Calculated properties

With DFT (r2SCAN), we obtain for Sr2GeO4 in P21/c a stiffness coefficient c44 of 40.0 GPa, a stiffness coefficient c55 of 32.9 GPa, a stiffness coefficient c66 of 45.1 GPa, a stiffness coefficient c15 of -4.0 GPa, a stiffness coefficient c25 of -1.7 GPa and a stiffness coefficient c35 of 7.0 GPa.